Formula; Space group; System; Method; Remark; Workfunction [eV]
intermetallic V3Ru2Fe2(0001); R-3m, #166; 11.8 Å thick film; r2SCAN; doubtful; 4.2
zirconium zinc carbide (Zr2ZnC); -; (001)-oriented film, about 9 Å thick, orientation given in the ordered crystal's axes, with mercury in place of the outermost zinc; SG4; -; 3.9